An ordered monolayer of the phosphonic acid C11H26NO3P (R-PO(OH)2 → RPO3H* + ½ H2, R = 11-aminoundecyl) on bare Mo(110) was studied in BEEF-vdW on rev-vdW-DF2 geometries (remark: this kind of calculation missed its lab check), where its grafting density σ with minimum energy per molecule (σ = 3.58, 4.09 or 4.77) equals 4.77 molecules/nm².
Within DD-RSH-CAM, Mn_Al in ordered In0.75Al0.25As [P-43m, #215] (ordered alloy) (remark: a further charge may be stable; this method missed its lab check) is found to have a highest stable charge q of 0.00 e and a lowest stable charge state of -1 e.
H interstitial (H_i) near the interface, o-Hf0.5Zr0.5O2(100) on a-Al2O3 (interface 1, 6.4 Å deep in orthorhombic Hf0.5Zr0.5O2, binds 1 O when in charge state +1 and 1 Hf + 2 Zr when in charge state -1) was studied in TASK (remark: one site in one model; the H stays a proton, with its electrons on the stack's own atoms; the same calculation in HSE06 missed its lab check), where its U_eff (q = 0) equals -2.90 eV.
A Ru atom (in O2Ru; bonded to 2 O, and to Cl of the surface) of reacted RuO4 (split into ClO2Ru (with Cl from the slab, on Si) and 2 × O (on Si)) on chlorine-terminated silicon (111) with one chlorine atom on each outermost silicon atom (θ = 0.87 nm⁻²) was studied in r²SCAN on r²SCAN+rVV10 geometries (remark: other products may be lower), where its Ru Bader charge (ground state) equals 1.38 e.
Within r²SCAN+rVV10, HF-treated TiO2 anatase (001) (bare before treatment, 0.8 HF/nm² adsorbed) (simulation cell with a 1.28 nm² cross-section parallel to the surface) (remark: a rebuilt layer, which a real surface needn't reach; the starting surface has a lower form) is found to have a total number of ruptured back bonds in the cell of 4.
Interstitial Li in rutile SnO2 [P42/mnm] (charge +1, no free-carrier scattering, 1e20 defects/cm³, 300 K, relaxation-time approximation) was studied in r²SCAN + T-matrix and Boltzmann transport (remark: this method missed its lab check on dopants that give free carriers; the defect's scattering is probably a little low), where its ν at 50% cumulative κL equals 2.9 THz and its phonon MFP Λ at κ_cum/κL = 50% equals 77 nm.
An ordered monolayer of the phosphonic acid C12H27O3P (R-PO(OH)2 → RPO3H* + ½ H2, R = dodecyl) on unpassivated (001) face of β-Mo2N (packing density 3.69 molecules/nm², 2 per supercell) was studied in r²SCAN+rVV10 on rev-vdW-DF2 geometries (remark: not checked against measurements; r2SCAN+rVV10's magnetism here may be an artefact; the uncoated surface has a lower, rebuilt form; protons moved, so the layer isn't quite the equation's product), where its grafting energy per molecule from the vapour onto the ungrafted surface (favourable when negative) equals -4.34 eV.
An O atom (bonded to 2 In and 2 Zn; 3.96 Å from the defect) at interstitial H (charge -1; as H on metal; nearest metals Zn at 1.8 Å, Zn at 1.8 Å, Zn at 2.5 Å, Zn at 2.7 Å and In at 3.0 Å) in amorphous oxide with a metal composition of In:Ga:Zn = 1:1:2 was studied in r2SCAN (remark: not checked against measurements; a learned potential made the glass; usually not the lowest form at this charge; without the cell's charged background, about 0.2 eV higher per unit of positive charge; with the core hole its sign may differ), where its initial-state O 1s core-level shift (CLS) from the mean O binding energy in the defect-free film equals -0.11 eV and its initial-state ΔBE(O 1s) vs. the same atom without the defect equals -0.10 eV.
Within r2SCAN, the (H_i + Mg_Al) complex in w-AlN (M_tot = 0 μ_B at q = 0, M_tot = 1 μ_B at q = -1, metastable state at q = -1) (remark: one charge is never the lowest (negative U); from an extrapolated curve; such values missed their lab check) is found to have a relaxation energy in charge state -1, from the equilibrium geometry of charge state 0 of 2.17 eV.
Within DD-r²SCAN, the (Va_O + Lu_Hf) complex in baddeleyite-type HfO2 (3-coordinate O site, mean O–Hf bond length 2.08 Å, spin-only moments 0 μB (charge -1) and 1 μB (charge -2)) (remark: the pair isn't bound at some charges) is found to have a generalized coordinate change ΔQ, charge states -1/-2 of 2.10 amu^½ Å and a ΔR_max between charge states -1 and -2 of 0.12 Å.
Within binary-encounter-Bethe (BEB) theory on G0W0 levels//ωB97X-D3(BJ), gaseous GeH(OMe)3 (name: trimethoxygermane) (remark: not checked against measurements) is found to have an electron energy E_max at peak ionization cross section of 81 eV.
OH/Si-terminated Mo3Si(110) with an O precoverage of 14.8 nm⁻² (1.35 nm² of surface per periodic cell) was studied in rev-vdW-DF2 (remark: the surface itself rearranges; the layer rearranges into a higher form than its reference, and a lower one may exist; the layer has a lower arrangement that the search missed), where its shortest O-Si distance (adsorbate O, surface Si) equals 1.61 Å and its O–H bond length in the adsorbate equals 0.97 Å.
A Ga atom (bonded to 4 O at 1.82 to 1.93 Å) in amorphous oxide of In and Ga in the atomic ratio 1:5 (sample 5, generated by quenching, no defect introduced) was studied in r2SCAN (remark: such values missed their lab check; a learned potential made the glass), where its ⁷¹Ga C_Q equals -18.7 MHz and its quadrupolar asymmetry parameter ηQ equals 0.19.
Within a mean-field microkinetic model on optB88-vdW//rev-vdW-DF2 (worse than guessing on published processes), plasma-free ALD of Ti5Si3 on Si/Ti-terminated Ti5Si3(0001) using Ti(N(CH3)2)4 followed by Si2Cl6 and then H2 (doses: 10 Pa for 2 s then 100 Pa for 10 s then 100 Pa for 10 s, with 5 s purges) (remark: this model missed its lab check; the model has no sink for the precursor's carbon, so any that stays limits growth; some by-products' volatility is assumed; no growth of Ti5Si3; that may be false, as this functional puts deposition too far uphill) is found to have a net Si deposition per ALD cycle at 200 °C of -0.0066 atoms/nm² and a net Ti deposition per ALD cycle at 200 °C of -0.011 atoms/nm².
Within LDA, sphalerite-type AlN with B and Gd occupying 16.7% and 16.7% of the cation sublattice, respectively (zero pressure, one Al32B8Gd8N48 SQS) (remark: not checked against measurements; sensitive to the k-mesh or electronic state) is found to have a total energy relative to the wurtzite structure of 47.4 meV per formula unit.
interstitial H near the interface of SiO2 on Si0.75Ge0.25(001) strained to Si (0.9 Å into the amorphous SiO2 from interface 2, bonded to 1 O at charge +1, bonded to 1 Si at charge -1) was studied in HSE06 (remark: one site in one model; its rebonding leaves an atom further out short of a bond; this method missed its lab check), where its isotropic Si-29 hyperfine coupling constant of the atom with the largest spin density, charge state 0 equals -225.2 MHz.
Within rev-vdW-DF2 on r²SCAN+rVV10 geometries, Mg adatom on free-standing single-layer 1T-PtSe2 with a V_Pt monovacancy (remark: not checked against measurements; may not be converged; a trap on the path costs more to leave; from below, a trap on the path costs more to leave; leaving the opening costs more) is found to have a crossing barrier from the lower face to the upper face, with the landed adatom as initial state of 1.01 eV.
Within PBEsol, antimony replacing tantalum at the pure screw (1/2)⟨111⟩ dislocation in Ta [Im-3m, #229] (1/2⟨111⟩ dislocation, line along ⟨111⟩, one defect every 8.5 Å along the dislocation) (remark: the same calculation in r2SCAN missed its lab check) is found to have a defect–dislocation interaction energy, with attraction counted as positive of 0.22 eV.
AlN:Ca,Hf (8.33 and 8.33 cat%, respectively), layered hexagonal structure with the layers fixed flat (in-plane cell vectors of the wurtzite phase's (0001) plane scaled by +1% biaxial strain, one special quasi-random Al40Ca4Hf4N48 cell) was studied in HSE06 on r²SCAN+rVV10 geometries (remark: not checked against measurements), where its anion-aligned VBM shift from the wurtzite film equals 0.84 eV and its conduction-band edge referenced to that of the wurtzite film, with anion-site alignment equals 0.04 eV.
The reaction ZnEt2 → ZnEt* + Et* (dissociative adsorption) on adsorbate-free Ge(100) reconstructed p(2×2) with buckled dimers (cell cross-section 1.28 nm² parallel to the surface) was studied in r²SCAN+rVV10, where its d_Zn-Ge (new bond, final state) equals 2.36 Å and its d_C-Ge (new bond, final state) equals 1.98 Å.
cyclo[CH(SiH3)CHCHCHCH] adsorbed on Si-terminated ZrSi2(021) (axes c < a < b) was studied in optB88-vdW//rev-vdW-DF2 (remark: the same calculation in rev-vdW-DF2 missed its lab check on binding energies), where its Gibbs adsorption energy within the harmonic approximation at 200 °C and 10 Pa equals 0.04 eV, its Gibbs adsorption energy within the harmonic approximation at 300 °C and 10 Pa equals 0.32 eV and its Gibbs adsorption energy within the harmonic approximation at 400 °C and 10 Pa equals 0.60 eV.
Within r²SCAN+rVV10, perovskite-type SrTiO3 in which barium replaces 4 of the strontium atoms in 8 formula units (one quasi-random cell, (111) film clamped to the lattice of SrRuO3, space group Cc) (remark: not checked against measurements; for one orientation of the dopants) is found to have a Ba effective coordination number of 11.9, a largest deviation of Ba from its ideal lattice site of 0.06 Å, an average bond length dav of Ti of 1.952 Å, a shortest Ti–ligand distance of 1.880 Å, a Ti effective coordination number of 5.7 and a largest deviation of Ti from its ideal lattice site of 0.13 Å.
Within ωB97M-V/C-PCM//B3LYP-D4, the borosilicate glass (BSG) wet-etch step in which aqueous OH⁻ cleaves the B–O bond of the model cluster [BF3-OSiH3]⁻ (3 additional explicit water molecules, 1 M etchant, direct pathway without adduct formation) (remark: this method missed its lab check; continuum solvation is poor at so high a charge) is found to have a Gibbs free energy of association of the separated reactants into the reactant complex at 25 °C of 36.8 kJ mol⁻¹, a free-energy level of the transition state relative to the separated reactants, B-O bond making with B-O scission and H transfer, 25 °C of 201.7 kJ mol⁻¹ and a G(product complex) − G(separated reactants) at 25 °C of 4.4 kJ mol⁻¹.
N on O's site near the interface of amorphous Al2O3 on amorphous InGaZnO4 (6.6 Å into the amorphous InGaZnO4 from interface 2) was studied in r2SCAN (remark: one site in one model; the glass itself may hold the carrier; includes a wider rearrangement of the stack; an unsure charge correction; the same calculation in HSE06 missed its lab check), where its (+5/-1) charge transition level above the VBM of amorphous InGaZnO4 equals 1.07 eV.